Simulation summary

Q: What does GGA-PBEsol give for CdB$_2$SiO$_6$ (space group R$\bar{3}$)?
A: The cell volume per atom is 9.1 Å³/atom.

Q: What does r²SCAN+rVV10 give for Co$_2$MnSn (space group Fm$\bar{3}$m)?
A: The density of states within about 0.2 eV of the Fermi energy is 0.407 states/eV per atom, the mean Fermi velocity ⟨v$_F$⟩ is 5.050 10⁵ m/s, the degree of spin polarisation around E$_F$ is 24.96 % and the max. atomic spin moment m$_s$ is 3.439 μB.
Experiment gives it an ordered moment of 4 μB (L2_1, for Mn).